Simulation summary

Formula  Symmetry  Case  Functional  Remark  Result
SnGe2SeTe2  Cm  neutral Te monovacancy (site 2 of 2), supercell size: 24 atoms, reference: pure elements  GGA-PBE  doubtful: it includes the strain energy of another functional's geometry  defect formation enthalpy ΔHf 2.10 eV
HfCo2Si2(100) surface  I4/mmm  d_slab = 7.4 Å  GGA-PBEsol  -  theoretical energy band gap 0.00 eV